Within r²SCAN+rVV10, the etch step (*O)3SiF + H(g) → (*O)2SiHF + *O• (H• breaking the Si-O back bond, from the Si side) on α-cristobalite SiO₂(101) surface with a coverage of 4.9 F/nm² (1.63 nm² cell) (remark: this method missed its lab check on barriers; a lower path may exist; semilocal DFT tends to lower or remove radicals' barriers; the saddle may be that of another motion) is found to have an activation barrier relative to the adsorbed reactants of 1.83 eV, an E(TS) − E(separated reactants) of 1.78 eV, a reverse barrier of 0.06 eV and an overall reaction barrier, taken as the greatest climb from any state to one after it of 1.83 eV. the gas-phase dissociation GaF3(PMe3)⁺ (in loosely held pieces) → GaF2(PMe3)⁺ + F was studied in ωB97M-V//ωB97X-D3(BJ) (remark: not checked against measurements), where its E_diss at 0 K equals 2.61 eV. Within CCSD(T)//ωB97X-D3(BJ), dissociative electron ionisation of an isolated GeF₂(NH₂)₂ molecule into GeF₂(NH₂)⁺, neutral NH₂ and 2 outgoing electrons (remark: not checked against measurements) is found to have a reaction threshold energy from thermochemistry at 0 K of 12.34 eV. A Niᵢ center in orthorhombic Al3 Ni1 in Pnma, No. 62 was studied in RPBE + defect scattering theory (remark: not checked against measurements), where its direction-averaged residual resistivity per atomic percent in the dilute limit equals 9.89 μΩ cm per at.%. The reaction NH3(g) + CH3* → NH2* + CH4(g) (exchange with a surface group; the molecule's H atom bonds to the surface group's C atom, and the rest of the molecule stays on the surface) at a surface Al atom next to N on otherwise clean GaN(10-10) (a neighbouring N bears H, 1.32 nm² cell) was studied in r²SCAN+rVV10, where its ZPE correction to the activation barrier, relative to the adsorbed state equals -0.14 eV, its ΔZPE of the transition state relative to the separated reactants equals 0.00 eV, its change in the pre-reaction adsorption energy on including ZPE equals 0.14 eV and its ΔE_ZPE of the overall reaction, from separated reactants to separated products equals 0.05 eV. Within r²SCAN+rVV10, the Pt/o-Hf₀.₅Zr₀.₅O₂/Pt stack in short circuit ((001)-oriented Pca2_1 film, (110)-oriented metal) (8 cation planes thick, ordered alloy, fcc Pt strained to fit the film, abrupt single-domain model, polarization counted from cubic fluorite, polarized from bottom to top, with one O moved from the film's outermost layer into the electrode at the top interface, one per 79 Å², neutral cell, planes counted from the interface that the polarization points away from) (remark: not checked against measurements; the electrode is strained by up to 5.7%; an electrode reconstructed; the defect is spread over several sites) is found to have an average Bader charge of the cations in cation plane 1 of 2.61 e, an average Bader charge of the cations in cation plane 2 of 2.67 e, an average Bader charge of the cations in cation plane 3 of 2.67 e, an average Bader charge of the cations in cation plane 4 of 2.67 e, an average Bader charge of the cations in cation plane 5 of 2.67 e and an average Bader charge of the cations in cation plane 6 of 2.67 e. Within r2SCAN, an O atom (bonded to 2 Ga; 3.18 Å from the defect) at an O vacancy holding two H (charge 0; as two H on metals; the missing O was bonded to 3 Ga; nearest metals Ga at 1.6 Å, Ga at 2.0 Å, Ga at 2.1 Å, Ga at 3.5 Å and Ga at 3.5 Å) in amorphous GaZnO_x (Ga/Zn = 5/1) (remark: not checked against measurements; a learned potential made the glass; with the core hole its sign may differ) is found to have an initial-state O 1s core-level shift (CLS) from the mean O binding energy in the defect-free film of -0.85 eV and an initial-state ΔBE(O 1s) vs. the same atom without the defect of 0.06 eV. A Feᵢ center in monoclinic ordered In₀.₁₂₅Al₀.₈₇₅N in Cm, No. 8 (an ordered alloy) was studied in r2SCAN (remark: a lower state may be missing), where its unpaired-spin count for q = +3 equals 1, its unpaired-spin count for q = +2 equals 0.0, its unpaired-spin count for q = +1 equals 3, its unpaired-spin count for q = 0 equals 2, its local magnetic moment on the Fe atom in charge state +3, within its PAW sphere equals 0.98 μB and its local magnetic moment on the Fe atom in charge state +1, within its PAW sphere equals 2.64 μB. Hf₀.₇₅Zr₀.₂₅O₂, orthorhombic Pbca, antipolar, V_O site fraction 4.69%, uncompensated (stress-free, one quasi-random Hf24Zr8O61 cell) was studied in LDA (remark: not checked against measurements), where its short lattice constant of the pseudocubic cell equals 4.958 Å, its intermediate-length cell edge in the pseudocubic setting equals 4.984 Å and its longest pseudocubic lattice constant equals 5.182 Å. the reaction CCHCO* → CHC* + CO* on Rh(111) was studied in harmonic transition-state theory on optB88-vdW//rev-vdW-DF2 (remark: the same calculation in rev-vdW-DF2 missed its lab check on barriers), where its log10 k_fwd (s⁻¹) at 200 °C equals 8.8, its log10 k_fwd (s⁻¹) at 300 °C equals 9.8, its log10 k_fwd (s⁻¹) at 400 °C equals 10.5 and its log10 of the reverse rate coefficient in s⁻¹ per surface site at 300 °C, for unit coverages of the reacting species equals 3.1. the gas-phase reaction [Al(SMe)3]2 → 2 Al(SMe)3 was studied in a collision-limit estimate on ωB97M(2)//PBE0-D3(BJ) (remark: not checked against measurements), where its upper limit of log10 k∞ (k∞ in s⁻¹) at 200 °C equals 1.5, its upper limit of log10 k∞ (k∞ in s⁻¹) at 300 °C equals 4.6 and its upper limit of log10 k∞ (k∞ in s⁻¹) at 400 °C equals 6.7. The reaction [C2H3O2]* + Ru(tmm)(CO)3 → [C2H3O2]Ru(tmm)(CO)2* + CO (Ru(tmm)(CO)3 = tricarbonyl(trimethylenemethane)ruthenium) at a full inhibitor layer of acetic acid (bound by AcOH + OH* → C2H3O2* + H2O; 5.4 per nm²), less one molecule per cell, on amorphous Al₂O₃ surface with an OH density of 7.2 nm⁻² (1.11 nm² cell, gas at 10 Pa) was studied in transition-state theory on ωB97M-V//r²SCAN+rVV10 (remark: not checked against measurements; an unconfirmed saddle; one patch of a glass that a learned potential made; the reference layer relaxed to a lower form; the slab has a lower form; with estimated vibrations), where its log10 of the net rate per site in s⁻¹ at 150 °C, for this reaction in the absence of competing ones equals -16.7, its log10 of the net rate per site in s⁻¹ at 250 °C, for this reaction in the absence of competing ones equals -13.8 and its log10 of the net rate per site in s⁻¹ at 350 °C, for this reaction in the absence of competing ones equals -11.8. aqueous Si–N bond cleavage in Si(NH₂)(OH)₂-N(SiH₃)₂ (Si3N4 cluster model) by H2O with the assistance of H₃PO₄ (3 further explicit waters, etchant at 1 mol/L, associative path) was studied in LC-ωPBE-D3(BJ)/SMD//B3LYP-D4 (remark: this method missed its lab check), where its ΔGRC relative to isolated reactants (T = 25 °C) equals -9.8 kJ mol⁻¹, its activation free energy from the separated reactants to the first transition state (Si–O bond formation) at 25 °C equals 15.9 kJ mol⁻¹, its Gibbs free energy of the first intermediate (adduct) relative to the separated reactants at 25 °C equals 1.3 kJ mol⁻¹, its Gibbs free energy of the second intermediate (adduct) relative to the separated reactants at 25 °C equals 0.7 kJ mol⁻¹, its relative Gibbs energy of the third transition state (hydrogen transfer, 25 °C, separated reactants = 0) equals 1.7 kJ mol⁻¹ and its ΔG(INT3, adduct) vs. separated reactants at 25 °C equals -12.9 kJ mol⁻¹. A C atom (in C5HF6O2; bonded to O and 2 C; one of 2 alike) of reacted hexafluoroacetylacetone (enol) (split into C5HF6O2 (on Hf) and H (on O)) on surface-hydroxylated m-HfO₂(1̄11) (2.3 OH_t and 2.3 OH_br per nm²) (coverage 0.76 per nm²) was studied in r²SCAN ΔSCF on r²SCAN+rVV10 geometries (remark: not checked against measurements; other products may be lower; less sure, as electrons probably drifted into a level that the hole pulls down), where its XPS chemical shift of C 1s referenced to C bound to O and 2 C in gaseous Hhfac, with bond lengths to heavy atoms of 1.23, 1.43 and 1.54 Å equals -1.65 eV and its final-state (screening) part of the C 1s shift (relative to C bonded to O and 2 C in gaseous Hhfac, 1.23, 1.43 and 1.54 Å from its heavy neighbours) equals -1.51 eV. A surface O atom (bonded to 4 Ga; 1.7 Å below the surface's top heavy atom; one of 4 alike) of bare β-Ga₂O₃ (010) surface was studied in HSE06 ΔSCF on r²SCAN+rVV10 geometries (remark: its lab check passed, but had no case like this; the surface is metastable, as it has a lower form), where its vacuum-referenced O 1s core-level binding energy calibrated against one experimental peak equals 536.44 eV and its O 1s binding energy shift relative to the substrate peak equals 0.15 eV. An O atom (bonded to 3 In and 1 Ga at 1.87 to 2.38 Å) in amorphous InGaZnO4 (cooled at 270 K/ps) (defect-free, quenched sample 7) was studied in r²SCAN with semicore states (remark: such values missed their lab check; a learned potential made the glass), where its C_Q (e²qQ/h) of ¹⁷O equals 2.89 MHz. Within rev-vdW-DF2//r²SCAN+rVV10, aniline adsorbed on clean Pt(111) (1.07 nm² cell) (remark: this method missed its lab check on desorption; its electronic state is in doubt) is found to have a non-dissociative adsorption energy (negative if bound) of -2.17 eV. Within r²SCAN+rVV10 on rescaled r²SCAN geometries, the bound S–vacancy pair, with the vacancy on the Ti site, in tetragonal Al1 Ti1 in P4/mmm, No. 123 (S next to 4 Ti and 8 Al) (remark: not checked against measurements; run without spin, though r2SCAN would give the crystal moments) is found to have a binding energy of interstitial sulfur to the vacancy excluding ZPE (positive for attraction) of 2.30 eV and an energy released when the vacancy captures an interstitial S atom (positive if exothermic, with r²SCAN zero-point correction) of 2.34 eV. the reaction TiCp2* → Ti(cyclo[CCHCHCHCH])(Cp)* + H* on Al-terminated Al3Ti(110) was studied in harmonic transition-state theory on optB88-vdW//rev-vdW-DF2 (remark: the same calculation in rev-vdW-DF2 missed its lab check on barriers; the barrier may be too low, as DFT didn't follow the whole path), where its log10 of the reverse rate coefficient in s⁻¹ per surface site at 300 °C, for unit coverages of the reacting species equals 3.4. The reaction Al(CH3)3(g) → Al(CH3)2* + CH3* (dissociative adsorption) at two neighbouring atoms of a step's edge (bare C and bare C) on H-precovered 4H-SiC(0001) surface with bilayer steps, bare only where the reaction needs open sites (2.62 nm² cell) was studied in r²SCAN+rVV10 (remark: not checked against measurements), where its binding energy before reaction (negative if bound) equals -0.49 eV and its reaction energy from separated reactants to product equals -3.18 eV. Triethylaluminium adsorbed on a full inhibitor layer of (dimethylamino)trimethylsilane (bound by SiMe3(NMe2) → SiC5H14N* + ½ H2; 2.0 per nm²), less one molecule per cell, on clean W(110) (1.48 nm² cell) was studied in rev-vdW-DF2//r²SCAN+rVV10 (remark: not checked against measurements), where its non-dissociative adsorption energy (negative if bound) equals -2.25 eV. Within HISS, O_i defect in amorphous In-Ga-Zn oxide, cation ratio In:Ga:Zn = 5:1:6 (at a site where it rests at charge 0 as a peroxide ion, with O bonded to In at 2.17 Å, Zn at 2.21 Å, In at 2.55 Å, and O bonded to In at 2.13 Å, In at 2.38 Å, In at 2.41 Å) (remark: a learned potential made the glass; not checked against measurements, and a related check on crystals missed; one site in one model) is found to have an Ec − ε(0/-2) of 0.88 eV and an ε(0/-2) − Ev of 2.06 eV. Within r2SCAN, a Ga atom (neighbours O at 1.78, 1.90, 1.93 and 1.97 Å; nearest metal Ga at 2.84 Å; 2.37 Å from the defect) at an O vacancy (charge +2; the missing O was bonded to 1 Ga and 2 Zn; nearest metals Zn at 1.9 Å, Ga at 2.4 Å, Zn at 2.5 Å, Ga at 2.8 Å and Zn at 3.6 Å) in a-InGaZnO (In:Ga:Zn = 1:3:6) (remark: such values missed their lab check; a learned potential made the glass; the sign means little, as η is near 1) is found to have a ⁷¹Ga quadrupolar coupling constant C_Q of 29.5 MHz and a quadrupolar asymmetry of 0.97. Cl substituting for one Si atom in the outermost atomic layer of Si-terminated TaSi₂(101̄2) (Cl relaxes off the site) was studied in RPBE on rescaled rev-vdW-DF2 geometries (remark: the same calculation in rev-vdW-DF2 missed its lab check on pure metals), where its substitutional formation energy E_f (μ_Cl from gaseous HCl minus 1/2 H₂, μ_Si from bulk solid Si) equals -0.42 eV and its impurity segregation energy, E(this site) − E(same site type 4.2 Å deep) equals -4.34 eV. A Ni_In center in InSb-I was studied in HSE06 (remark: this charge state isn't settled), where its nearest-neighbour Ni–Sb distance, charge state -1 equals 2.60 Å and its displacement of Ni from the lattice site in charge state -1 equals 0.07 Å. Within ωB97M-V//ωB97X-D3(BJ), the gas-phase dissociation GaH2(OtBu) → GaH(OtBu) + H (remark: not checked against measurements) is found to have a bond cleavage energy at 0 K of 3.33 eV. Ru-site Ti at the [11̄0] symmetric tilt Σ3 (112) grain boundary in CsCl-type RuAl (substituting on the most open Ru site, one solute atom per 0.87 nm²) was studied in r2SCAN (remark: not checked against measurements; the host has moments that may be an artifact), where its solute segregation energy, referenced to a substitutional site in bulk RuAl (negative values favour segregation) equals 0.07 eV. An O atom (bonded to 1 Ga and 2 Zn; 2.91 Å from the defect) at interstitial H (charge -1; as H on metal; nearest metals Zn at 1.6 Å, Zn at 1.6 Å, Zn at 2.6 Å, Zn at 2.8 Å and Zn at 3.5 Å) in amorphous Ga-Zn oxide (Ga:Zn = 1:2) was studied in LAK on r²SCAN geometries (remark: such values missed their lab check; a learned potential made the glass; usually not the lowest form at this charge; includes a lasting rearrangement of the glass), where its C_Q (e²qQ/h) of ¹⁷O equals 2.91 MHz. The reaction HfCl4 → HfCl3* + Cl* (opening one of the surface's Si-Si bonds) on Si(100)-(2×1) with two Cl per dimer, one on each dimer atom (1.18 nm² cell) was studied in rev-vdW-DF2//r²SCAN+rVV10 (remark: not checked against measurements), where its final-state energy with products adsorbed, relative to reactants at infinite separation equals 1.82 eV. Within B2GP-PLYP-D3(BJ)//ωB97X-D3(BJ), the gas-phase dissociative ionization e⁻ + ZrEtCl3 → ZrEtCl2 + Cl⁺ + 2 e⁻ (remark: not checked against measurements) is found to have a reaction threshold energy from thermochemistry at 0 K of 18.04 eV. Within r²SCAN+rVV10, the reaction O-H* + Ru(EtCp)2 → O-Ru(EtCp)* + EtCpH (Ru(EtCp)2 = bis(ethylcyclopentadienyl)ruthenium) at a full inhibitor layer of acetylacetone (enol) (bound by Hacac + OH* → C5H7O2* + H2O; 3.1 per nm²), less one molecule per cell, on amorphous Ta₂O₅ surface with an OH density of 4.7 nm⁻² (1.27 nm² cell) (remark: not checked against measurements; one patch of a glass that a learned potential made; the slab has a lower form) is found to have a final-state energy with products adsorbed, relative to reactants at infinite separation of 0.07 eV and a reaction energy between isolated reactants and isolated products of 1.58 eV. substrate-free 1L h-BN with one adsorbed Br atom was studied in rev-vdW-DF2 (remark: such values missed their lab check), where its ε(0/-1) − Ev equals 1.85 eV and its (0/-1) charge transition level relative to the vacuum level equals -4.12 eV.